Simulation summary

trigonal Pt2BiTe3 [No. 164] was studied in r²SCAN+rVV10, where its net magnetic moment equals 0.00 μB per atom.

Mg32MnRh31Si32 [Cm] was studied in r2SCAN (remark: the magnetic order is undecided), where its net magnetic moment equals 0.03 μB per atom.

Within r²SCAN+rVV10, arsenolite (As4O6) [No. 227] is found to have a density of 4.03 g/cm³, an energy above competing phases of 8 meV/atom and a cohesive energy of 4.23 eV/atom. When As4O6 (Fd-3m) is measured, the density is 3.86 g/cm³ (cubic) and the cohesive energy is 4.1007 eV per atom (arsenolite, 0 K).

triclinic V8BaO21(011) surface [No. 2] was studied in r2SCAN, where its surface energy equals 0.28 J/m².

Within optB86b-vdW, orthorhombic ScSe3 [No. 63] is found to have a density of 5.54 g/cm³, an energy above competing phases of 34 meV/atom and a states at Fermi level of 0.19 per eV per atom.

Within r2SCAN, tetragonal In4La9(101) surface [No. 87] is found to have a work function of 2.73 eV.

tetragonal InZn2AgS4 [No. 121] was studied in r2SCAN, where its volume equals 21.9 Å³ per atom.

rhombohedral RuSn7O16 [No. 148] was studied in r²SCANh, where its largest atomic moment equals 1.23 μB, its magnetisation equals 0.00 T and its lead of parallel spins over the best other order equals -2 meV per magnetic atom.

Within r²SCAN+rVV10, orthorhombic MgSeO3 [No. 62] is found to have a formation energy of -1.81 eV per atom. Experiment gives MgSeO3 (phase not stated) a formation enthalpy of -900.34 kJ/mol (298.15 K, solution calorimetry).

Interstitial N in beta-CdP2 [P43212] was studied in the study of a defect in HSE06 (with r²SCAN's lattice and size correction), where its defect's donor level by HSE06, below the conduction-band bottom equals 1.41 eV, its defect's acceptor level by HSE06, above the valence-band top equals 1.07 eV and its defect's deepest level by HSE06, from the nearer band edge equals 1.07 eV.

Within r2SCAN, rhombohedral V2Ba3O8(01-15) surface [No. 166] is found to have a surface energy of 0.64 J/m².

In7CrV8O32 [C2/m] was studied in HSE06, where its computed band gap equals 4.36 eV.